bare Si(001) slab with the (2×1) reconstruction, band of the scissor of SiH2 bonded to C and Ge (one mode per cell) at the reacting site after the step SiH3CH3(g) → SiH2CH3* + H* (at neighbouring atoms of two dimers in one row (bare Ge and bare Ge)), cell area 2.4 nm² / DFT-PBEsol (remark: not checked against measurements; the product may have lower forms) / IR intensity per cell from the dynamic dipole normal to the surface: 12 km/mol
a-SiO₂ terminated by OH at an areal density of 4.1 nm⁻², band of the bend of OH bonded to Si (mixed with the antisymmetric Si-O stretch of O bonded to two Si; the 2nd highest in wavenumber of 3 such; one mode per cell) at the reacting site before the step O-H* + O-SiMe2(NMe2)* → (O)2SiMe2* + HNMe2 (earlier: SiMe2(NMe2)2 binds at O-H and loses NMe2 as HNMe2), cell area 1.5 nm² / DFT-PBEsol (remark: not checked against measurements; one small patch, and a learned potential made the glass) / IR intensity per cell from the dynamic dipole normal to the surface: 53 km/mol